Formula  Space group  System  Method  Remark  Result
Sr2Cu2O5  Pbam, no. 55  uniaxial strain ∥ [001]: -1%  HSE06  doubtful  computed lowest direct bandgap 0.853 eV
HfTiRuFe  P4mm, no. 99  -  PET-OMat-S (machine-learned potential)  -  bulk elastic modulus 180 GPa
RaCrF6  R-3m, no. 166  -  r2SCAN  -  magnetic moment 0.25 μ_B/atom
Ga4B3N6P  R3m, no. 160  -  HSE06  -  computed lowest direct bandgap 1.985 eV